NiCoV6 [#200], under uniaxial strain of +1% in the [001] direction
functional: DFT (PBEsol)
electronic DOS in a window of about ±0.2 eV centered on the Fermi energy: 1.060 states/eV per atom
total energy per atom referenced to zero strain: 1.275 meV per atom
stress along the uniaxial loading direction (positive for tension): 3.498 GPa

WMo [Cmmm], -1.6% uniaxial strain along [001]
functional: AM05
electronic DOS in a window of about ±0.2 eV centered on the Fermi energy: 0.528 states/eV per atom
Fermi-surface average of v_F: 7.839 10⁵ m/s
total energy per atom referenced to zero strain: 4.547 meV per atom
stress along the uniaxial loading direction (positive for tension): -5.970 GPa

NbTa2TiC4 [#160], +2% (0001) biaxial strain, out-of-plane dimension fixed
functional: DFT (PBEsol)
electronic DOS in a window of about ±0.2 eV centered on the Fermi energy: 0.330 states/eV per atom
total energy per atom referenced to zero strain: 19.35 meV per atom
mean in-plane stress (negative in compression): 13.95 GPa

Cu2SnZnO4 [#107]
functional: r2SCAN meta-GGA
electronic DOS in a window of about ±0.2 eV centered on the Fermi energy: 0.256 states/eV per atom

rock-salt ZrN [Fm-3m]
functional: DFT (PBE)
electronic DOS in a window of about ±0.2 eV centered on the Fermi energy: 0.336 states/eV per atom
Fermi-surface average of v_F: 10.11 10⁵ m/s

gray tin (elemental tin)
functional: WC+SOC
electronic DOS in a window of about ±0.2 eV centered on the Fermi energy: 0.073 states/eV per atom

W3TaN4 [#25]
functional: DFT (PBEsol)
electronic DOS in a window of about ±0.2 eV centered on the Fermi energy: 0.433 states/eV per atom

AgW4 [#87]
functional: DFT (PBE)
electronic DOS in a window of about ±0.2 eV centered on the Fermi energy: 0.796 states/eV per atom
direction-averaged Drude plasma frequency: 4.490 eV
free-carrier plasma energy in the ab plane: 4.175 eV
c-axis Drude plasma frequency: 5.062 eV
⟨ρλ⟩ (orientational average): 10.40 10⁻¹⁶ Ω m²
in-plane ρ_0 × λ (⊥ c): 12.12 10⁻¹⁶ Ω m²